{"compound": "shorted thin-film capacitor of wurtzite-structured Al₀.₆₇Sc₀.₃₃N(0001) with Ti-terminated TiN(111) as top and bottom electrodes", "system": "8 cation planes thick, ordered alloy with zigzag chains of the rarer cation, rock-salt TiN strained to fit the film, single domain, with 1/3 F added for each outermost cation at its top interface, polarized away from the top interface, at the interface that the polarization points away from", "method": "r²SCAN+rVV10", "remark": "not checked against measurements; the electrode is strained by up to 5.6%; an interface reacted; the film reconstructed here", "height of the first electrode layer above the film's outermost cations [Å]": 2.58, "electrode rumpling (first atomic layer) [Å]": 0.12, "Bader charge per unit area of the electrode half nearer the interface [e/nm²]": 11.05, "Bader atomic charge averaged over the film's outermost F atoms [e]": -0.85, "Bader atomic charge averaged over the film's outermost N atoms [e]": -2.01, "largest outward offset of the film's F from its terminal cation layer [Å]": 1.25}
{"compound": "a shorted capacitor of polar (Pca21) Hf0.5Zr0.5O2 (001) between Mo(110) electrodes", "system": "8 cation planes thick, ordered alloy, bcc Mo strained to fit the film, abrupt single-domain model, polarization counted from cubic fluorite, with Ru in place of the metal of the electrode's first plane at its top interface, polarized away from the top interface, at the interface that the polarization points toward", "method": "r²SCAN+rVV10", "remark": "not checked against measurements; the film reconstructed here", "height of the first electrode layer above the film's outermost cations [Å]": 2.58, "electrode rumpling (first atomic layer) [Å]": 0.30, "Bader charge per unit area of the electrode half nearer the interface [e/nm²]": 0.53, "Bader atomic charge averaged over the film's outermost O atoms [e]": -1.26, "largest outward offset of the film's O from its terminal cation layer [Å]": 1.09}
{"compound": "shorted thin-film capacitor of wurtzite-structured Ga₀.₆₇Sc₀.₃₃N(0001) with Si-terminated CoSi₂(111) as top and bottom electrodes", "system": "8 cation planes thick, ordered alloy with zigzag chains of the rarer cation, fluorite-type CoSi2 strained to fit the film, abrupt single-domain model, at the interface that the polarization points away from", "method": "r²SCAN+rVV10", "remark": "not checked against measurements", "height of the first electrode layer above the film's outermost cations [Å]": 2.33, "electrode rumpling (first atomic layer) [Å]": 0.13, "Bader charge per unit area of the electrode half nearer the interface [e/nm²]": 5.33, "Bader atomic charge averaged over the film's outermost N atoms [e]": -1.78, "largest outward offset of the film's N from its terminal cation layer [Å]": 0.83}
{"compound": "shorted thin-film capacitor of wurtzite-structured Zn₀.₆₇Mg₀.₃₃O(0001) with Al-terminated CoAl(001) as top and bottom electrodes", "system": "8 cation planes thick, ordered alloy with zigzag chains of the rarer cation, CsCl-type CoAl strained to fit the film, single domain, at the interface that the polarization points away from", "method": "r²SCAN+rVV10", "remark": "not checked against measurements; an interface reacted", "height of the first electrode layer above the film's outermost cations [Å]": 2.41, "electrode rumpling (first atomic layer) [Å]": 0.03, "Bader charge per unit area of the electrode half nearer the interface [e/nm²]": 6.80, "Bader atomic charge averaged over the film's outermost O atoms [e]": -1.54, "largest outward offset of the film's O from its terminal cation layer [Å]": 0.63}
{"compound": "orthorhombic (Pca2_1) Hf₀.₅Zr₀.₅O₂(001) ferroelectric capacitor with N-terminated ZrN(111) electrodes at zero bias", "system": "8 cation planes thick, ordered alloy, rock-salt ZrN strained to fit the film, abrupt single-domain model, polarization counted from cubic fluorite, at the interface that the polarization points toward", "method": "r²SCAN+rVV10", "remark": "not checked against measurements; the electrode is strained by up to 6.7%; an electrode reconstructed; the film reconstructed here", "height of the first electrode layer above the film's outermost cations [Å]": 2.45, "electrode rumpling (first atomic layer) [Å]": 1.73, "Bader charge per unit area of the electrode half nearer the interface [e/nm²]": -1.77, "Bader atomic charge averaged over the film's outermost O atoms [e]": -1.29, "largest outward offset of the film's O from its terminal cation layer [Å]": 0.54}
{"compound": "orthorhombic (Pca2_1) Hf₀.₅Zr₀.₅O₂(001) ferroelectric capacitor with Ta-terminated TaN(111) electrodes at zero bias", "system": "8 cation planes thick, ordered alloy, rock-salt TaN strained to fit the film, abrupt single-domain model, polarization counted from cubic fluorite, with 1/2 F added for each outermost cation at its top interface, polarized away from the top interface, at the interface that the polarization points toward", "method": "r²SCAN+rVV10", "remark": "not checked against measurements; an electrode reconstructed", "height of the first electrode layer above the film's outermost cations [Å]": 2.56, "electrode rumpling (first atomic layer) [Å]": 0.40, "Bader charge per unit area of the electrode half nearer the interface [e/nm²]": 1.47, "Bader atomic charge averaged over the film's outermost O atoms [e]": -1.32, "largest outward offset of the film's O from its terminal cation layer [Å]": 1.04}
{"compound": "a shorted capacitor of polar (Pca21) ZrO2 (001) between Mo(110) electrodes", "system": "8 cation planes thick, bcc Mo strained to fit the film, abrupt single-domain model, polarization counted from cubic fluorite, with 1/2 F added for each outermost cation at its top interface, polarized away from the top interface, at the interface that the polarization points toward", "method": "r²SCAN+rVV10", "remark": "not checked against measurements; the film reconstructed here", "height of the first electrode layer above the film's outermost cations [Å]": 2.55, "electrode rumpling (first atomic layer) [Å]": 0.40, "Bader charge per unit area of the electrode half nearer the interface [e/nm²]": 0.56, "Bader atomic charge averaged over the film's outermost O atoms [e]": -1.26, "largest outward offset of the film's O from its terminal cation layer [Å]": 1.25}
{"compound": "shorted capacitor of tetragonal (P4mm) PbTiO₃ (001) on SrO-ended SrRuO₃(001) and under SrO-ended SrMoO₃(001)", "system": "17 cation planes thick, ending in TiO2, cubic perovskite SrRuO3 and cubic perovskite SrMoO3 strained to fit the film, abrupt single-domain model, polarized away from the top interface, at the interface that the polarization points toward", "method": "r²SCAN+rVV10", "remark": "not checked against measurements", "height of the first electrode layer above the film's outermost cations [Å]": 1.94, "electrode rumpling (first atomic layer) [Å]": 0.27, "Bader charge per unit area of the electrode half nearer the interface [e/nm²]": -0.27, "Bader atomic charge averaged over the film's outermost O atoms [e]": -1.29, "largest outward offset of the film's O from its terminal cation layer [Å]": -0.19}
{"compound": "a shorted capacitor of wurtzite Zn0.67Mg0.33O (0001) between Ti(0001) electrodes", "system": "8 cation planes thick, ordered alloy with zigzag chains of the rarer cation, hcp Ti strained to fit the film, single domain, at the interface that the polarization points toward", "method": "r²SCAN+rVV10", "remark": "not checked against measurements; an electrode reconstructed; an interface reacted", "height of the first electrode layer above the film's outermost cations [Å]": 2.50, "electrode rumpling (first atomic layer) [Å]": 1.44, "Bader charge per unit area of the electrode half nearer the interface [e/nm²]": 18.24, "Bader atomic charge averaged over the film's outermost O atoms [e]": -1.46, "largest outward offset of the film's O from its terminal cation layer [Å]": 2.88}
{"compound": "orthorhombic (Pca2_1) HfO₂(001) ferroelectric capacitor with W(110) electrodes at zero bias", "system": "8 cation planes thick, bcc W strained to fit the film, abrupt single-domain model, polarization counted from cubic fluorite, with 1/2 H added for each outermost cation at its top interface, polarized toward the top interface, at the interface that the polarization points away from", "method": "r²SCAN+rVV10", "remark": "not checked against measurements", "height of the first electrode layer above the film's outermost cations [Å]": 2.79, "electrode rumpling (first atomic layer) [Å]": 0.25, "Bader charge per unit area of the electrode half nearer the interface [e/nm²]": 3.17, "Bader atomic charge averaged over the film's outermost O atoms [e]": -1.25, "largest outward offset of the film's O from its terminal cation layer [Å]": 1.48}
{"compound": "a shorted capacitor of tetragonal (P4mm) PbZr0.5Ti0.5O3 (001) between V(001) electrodes", "system": "16 cation planes thick, ending in (Zr,Ti)O2 below and PbO above, ordered alloy, bcc V strained to fit the film, single domain, polarized away from the top interface, at the interface that the polarization points toward", "method": "r²SCAN+rVV10", "remark": "not checked against measurements; the electrode is strained by up to 5.3%; an interface reacted", "height of the first electrode layer above the film's outermost cations [Å]": 1.91, "electrode rumpling (first atomic layer) [Å]": 0.00, "Bader charge per unit area of the electrode half nearer the interface [e/nm²]": 2.45, "Bader atomic charge averaged over the film's outermost O atoms [e]": -1.32, "largest outward offset of the film's O from its terminal cation layer [Å]": -0.14}
{"compound": "orthorhombic (Pca2_1) Hf₀.₅Zr₀.₅O₂(001) ferroelectric capacitor with Ti-terminated TiN(111) electrodes at zero bias", "system": "8 cation planes thick, ordered alloy, rock-salt TiN strained to fit the film, abrupt single-domain model, polarization counted from cubic fluorite, with W in place of the metal of the electrode's first plane at its top interface, polarized toward the top interface, at the interface that the polarization points away from", "method": "r²SCAN+rVV10", "remark": "not checked against measurements", "height of the first electrode layer above the film's outermost cations [Å]": 2.80, "electrode rumpling (first atomic layer) [Å]": 0.17, "Bader charge per unit area of the electrode half nearer the interface [e/nm²]": 5.64, "Bader atomic charge averaged over the film's outermost O atoms [e]": -1.40, "largest outward offset of the film's O from its terminal cation layer [Å]": 1.71}
{"compound": "a shorted capacitor of wurtzite Al0.67Sc0.33N (0001) between Pt(111) electrodes", "system": "8 cation planes thick, ordered alloy with zigzag chains of the rarer cation, fcc Pt strained to fit the film, abrupt single-domain model, with Ru in place of the metal of the electrode's first plane at its top interface, polarized away from the top interface, at the interface that the polarization points toward", "method": "r²SCAN+rVV10", "remark": "not checked against measurements; an electrode reconstructed", "height of the first electrode layer above the film's outermost cations [Å]": 2.41, "electrode rumpling (first atomic layer) [Å]": 0.09, "Bader charge per unit area of the electrode half nearer the interface [e/nm²]": -5.60, "Bader atomic charge averaged over the film's outermost N atoms [e]": -2.18, "largest outward offset of the film's N from its terminal cation layer [Å]": -0.47}
{"compound": "shorted PbZr₀.₅Ti₀.₅O₃-based FeCAP (P4mm phase, (001) orientation) with Rh(001) electrodes", "system": "17 cation planes thick, ending in PbO, ordered alloy, fcc Rh strained to fit the film, single domain, at the interface that the polarization points away from", "method": "r²SCAN+rVV10", "remark": "not checked against measurements; the electrode is strained by up to 6.0%; an interface reacted", "height of the first electrode layer above the film's outermost cations [Å]": 2.65, "electrode rumpling (first atomic layer) [Å]": 0.52, "Bader charge per unit area of the electrode half nearer the interface [e/nm²]": 2.02, "Bader atomic charge averaged over the film's outermost O atoms [e]": -1.06, "largest outward offset of the film's O from its terminal cation layer [Å]": 1.51}
{"compound": "a shorted capacitor of polar (Pca21) ZrO2 (001) between W(110) electrodes", "system": "8 cation planes thick, bcc W strained to fit the film, abrupt single-domain model, polarization counted from cubic fluorite, with 1/2 O added for each outermost cation at its top interface, polarized away from the top interface, at the interface that the polarization points away from", "method": "r²SCAN+rVV10", "remark": "not checked against measurements", "height of the first electrode layer above the film's outermost cations [Å]": 2.98, "electrode rumpling (first atomic layer) [Å]": 0.26, "Bader charge per unit area of the electrode half nearer the interface [e/nm²]": 6.68, "Bader atomic charge averaged over the film's outermost O atoms [e]": -1.23, "largest outward offset of the film's O from its terminal cation layer [Å]": 1.79}
{"compound": "a shorted capacitor of polar (Pca21) Hf0.5Zr0.5O2 (111) between Pt(111) electrodes", "system": "6 cation planes thick, ordered alloy, fcc Pt strained to fit the film, abrupt single-domain model, polarization counted from cubic fluorite, with 1/2 O added and 1/2 H added for each outermost cation at its top interface, polarized toward the top interface, at the interface that the polarization points away from", "method": "r²SCAN+rVV10", "remark": "not checked against measurements; an electrode reconstructed", "height of the first electrode layer above the film's outermost cations [Å]": 3.04, "electrode rumpling (first atomic layer) [Å]": 0.15, "Bader charge per unit area of the electrode half nearer the interface [e/nm²]": 0.51, "Bader atomic charge averaged over the film's outermost O atoms [e]": -1.21, "largest outward offset of the film's O from its terminal cation layer [Å]": 1.10}
{"compound": "a shorted capacitor of tetragonal (P4mm) PbZr0.5Ti0.5O3 (001) between Cr(001) electrodes", "system": "16 cation planes thick, ending in (Zr,Ti)O2 below and PbO above, ordered alloy, bcc Cr strained to fit the film, abrupt single-domain model, polarized away from the top interface, at the interface that the polarization points toward", "method": "r²SCAN+rVV10", "remark": "not checked against measurements", "height of the first electrode layer above the film's outermost cations [Å]": 1.78, "electrode rumpling (first atomic layer) [Å]": 0.01, "Bader charge per unit area of the electrode half nearer the interface [e/nm²]": 1.41, "Bader atomic charge averaged over the film's outermost O atoms [e]": -1.30, "largest outward offset of the film's O from its terminal cation layer [Å]": -0.23}
{"compound": "a shorted capacitor of wurtzite Al0.75Y0.25N (0001) between B-ended ZrB2(0001) electrodes", "system": "8 cation planes thick, ordered alloy with zigzag chains of the rarer cation, AlB2-type ZrB2 strained to fit the film, abrupt single-domain model, at the interface that the polarization points toward", "method": "r²SCAN+rVV10", "remark": "not checked against measurements; the electrode is strained by up to 5.6%", "height of the first electrode layer above the film's outermost cations [Å]": 2.33, "electrode rumpling (first atomic layer) [Å]": 0.18, "Bader charge per unit area of the electrode half nearer the interface [e/nm²]": -5.44, "Bader atomic charge averaged over the film's outermost N atoms [e]": -2.26, "largest outward offset of the film's N from its terminal cation layer [Å]": -0.43}
{"compound": "short-circuited capacitor of tetragonal P4mm BaTiO₃ (001) between a SrO-terminated SrRuO₃(001) bottom electrode and a Pt(001) top electrode", "system": "17 cation planes thick, ending in TiO2, cubic perovskite SrRuO3 and fcc Pt strained to fit the film, abrupt single-domain model, polarized away from the top interface, at the interface that the polarization points away from", "method": "r²SCAN+rVV10", "remark": "not checked against measurements", "height of the first electrode layer above the film's outermost cations [Å]": 2.16, "electrode rumpling (first atomic layer) [Å]": 0.00, "Bader charge per unit area of the electrode half nearer the interface [e/nm²]": 0.39, "Bader atomic charge averaged over the film's outermost O atoms [e]": -1.14, "largest outward offset of the film's O from its terminal cation layer [Å]": 0.05}